Computed values

Within HSE06, a film with its surfaces parallel to the (110) planes of Ir4Co5 (about 11 Å thick ({100} on the underlying cubic axes), with Ru for the outermost Co) (remark: doubtful) is found to have a work function Φ of 5.2 eV.
TiCrC (11-20) (No. 160) (8.9 Å film) was studied in WC, where its work function Φ equals 3.3 eV.